Within HSE06, the (Mg_{Si} + Si_{C}) complex in 4H-SiC (4H polytype, charge +3, spin 1/2, on the quasi-cubic site of C and the quasi-cubic site of Si, about Cs symmetry, nucleus: C with 4 Si at 1.91 to 1.93 Å and 1 Mg at 2.52 Å, 1.91 Å from the atom with the most spin, mean of 2 alike) is found to have an isotropic ¹³C hyperfine coupling a of 18.0 MHz, an axial ¹³C hyperfine coupling b (A∥ = a + 2b) of 3.45 MHz, a net spin on the atom (in its Voronoi cell) of 0.034 electrons, a net s spin on the atom (in its PAW sphere) of 0.003 electrons and a net p spin on the atom (in its PAW sphere) of 0.015 electrons.
Within HISS, a Si dangling bond (backed by two Si and one Ge) with added F near the interface of HfO2/SiO2 on Si0.5Ge0.5(001) strained to Si (0.6 Å into the Si0.5Ge0.5 from interface 4, the lower (001) face of Si0.5Ge0.5 against SiO2) (remark: one site in one model; the site was built around H, so may be tight; a lower structure may be missing; not checked against measurements) is found to have a binding energy (positive if bound) relative to a free F atom (charge 0 before and after) of 5.48 eV, a binding energy (positive if bound) relative to a free F atom (Fermi level at the VBM of Si0.5Ge0.5) of 5.48 eV, a binding energy (positive if bound) relative to a free F atom (Fermi level at mid-gap of Si0.5Ge0.5) of 5.48 eV and a binding energy (positive if bound) relative to a free F atom (Fermi level at the CBM of Si0.5Ge0.5) of 5.09 eV.
Within PBEsol on HSE06 geometries, the (Ca_{Hf} + Li_{i}) complex in monoclinic HfO2 (charge 0, spin 1/2, about C1 symmetry, nucleus: Li with 4 O at 1.88 to 1.99 Å, 1 Ca at 2.34 Å and 1 Hf at 2.61 Å, part of the defect, 3.93 Å from the atom with the most spin) (remark: this charge is never the stable one) is found to have an isotropic ⁷Li hyperfine coupling a of -0.20 MHz, an axial ⁷Li hyperfine coupling b (A∥ = a + 2b) of 0.30 MHz, a quadrupole coupling eQVzz/h of ⁷Li of -0.42 MHz and a net spin on the atom (in its Voronoi cell) of 0.000 electrons.
An O atom (neighbours In at 2.07 Å (which has 5 O), In at 2.12 Å (6 O), In at 2.14 Å (6 O)) in amorphous 10:1:1 indium-gallium-zinc oxide (defect-free, quenched sample 7, 1 eV broadening, energy scale calibrated to ZnO's measured peak) was studied in LAK with a full core hole on r²SCAN geometries (remark: such values missed their lab check; a learned potential made the glass), where its onset of the O K-edge absorption (where the cross-section reaches 0.25 Mb) equals 531.20 eV, its centroid of the O K-edge absorption (over 528 to 548 eV) equals 538.27 eV, its peak energy of the O K-edge absorption (1st of 5 peaks) equals 533.8 eV, its peak energy of the O K-edge absorption (2nd of 5 peaks) equals 535.9 eV, its peak energy of the O K-edge absorption (3rd of 5 peaks) equals 538.2 eV and its peak energy of the O K-edge absorption (4th of 5 peaks) equals 541.1 eV.
Within r²SCAN, polar orthorhombic (Pca21) Hf0.75Zr0.25O2 with Ti on 6.25% of the cation sites (stress-free, one quasi-random Hf23Zr7Ti2O64 cell) is found to have a mean static permittivity (at fixed strain) of 25.2, a static permittivity along the long axis a (at fixed strain) of 21.6, a static permittivity along b (at fixed strain) of 27.7 and a static permittivity along the polar axis c (at fixed strain) of 26.3.
Within r²SCAN on r²SCAN+rVV10 geometries, a Hf atom (bonded to 3 N and 5 C, and to O of the surface) of intact adsorbed HfCp(NMe2)3 on adsorbate-free hexagonal La2O3(0001) (coverage 0.83 per nm²) (remark: a little less sure, as it converged slowly) is found to have a Bader charge of Hf (with the core hole, counting its charge) of 2.31 e and an adsorbate's gain of Bader electrons with the core hole (which overstates the charge transfer) of 0.26.
The (Al_{Si} + Si_{N}) complex in β-Si3N4 (on the N site with 3 Si neighbours at a mean 1.73 Å, net spin 1 μB at charge +1 and 0 μB at charge 0) was studied in HSE06 (remark: one charge is never the lowest (negative U); the pair isn't bound at some charges), where its mass-weighted displacement ΔQ between the charge states (+1/0) equals 1.97 amu^½ Å and its largest displacement of an atom between the charge states (+1/0) equals 0.28 Å.
The (Pt_{Si} + Zn_{Si}) complex in Si (charge -1, spin 1/2, about Cs symmetry, nucleus: Si with 3 Si at 2.33 to 2.35 Å and 1 Zn at 2.35 Å, 3.9 Å from the atom with the most spin) was studied in DD-PBE0 on HSE06 geometries (remark: sensitive to the k-mesh), where its net spin on the atom (in its Voronoi cell) equals 0.057 electrons.
An O atom (bonded to 2 In and 2 Zn; 2.91 Å from the defect) at an O vacancy holding two H (charge 0; as two H on metals; the missing O was bonded to 2 In and 1 Zn; nearest metals Zn at 1.9 Å, In at 2.2 Å, In at 2.4 Å, Zn at 3.2 Å and In at 3.4 Å) in amorphous indium zinc oxide with an atomic In:Zn ratio of 5:1 was studied in HSE06 on r²SCAN geometries (remark: such values missed their lab check; a learned potential made the glass; the structure isn't a minimum in HSE06; the sign means little, as η is near 1), where its quadrupole coupling C_Q of ¹⁷O equals 3.52 MHz.
an O vacancy with added F near the interface of Al2O3 on Ge(001) (0.4 Å into the amorphous Al2O3 from interface 1, the upper (001) face of Ge against Al2O3) was studied in TASK (remark: one site in one model; a metastable level in HSE06; includes a wider rearrangement of the stack; its depth differs with its charge; the same calculation in HSE06 missed its lab check), where its transition level above valence band of Ge (0/-1) equals 0.24 eV.
Within PBEsol, diffusion of the pair of substitutional Al and a vacancy on Ta sites along the (10-13) twin boundary in WC-type TaN (remark: not checked against measurements; not relaxed in its magnetic state) is found to have a migration barrier in the easiest direction minus the bulk's of -0.88 eV and a migration barrier in the easiest direction minus the bulk's, plus the segregation energy of -3.79 eV.
Within HSE06 on r²SCAN geometries, an ordered alloy with B on 1 of 8 In sites in InP in F-43m, no. 216 (neutral In7BP8 cell of symmetry F-43m, in shear on (111) along [11-2], other stresses relaxed) (remark: not checked against measurements; earlier instabilities weren't tested) is found to have an ideal shear strength (estimated at r2SCAN's peak strain) of 4.72 GPa.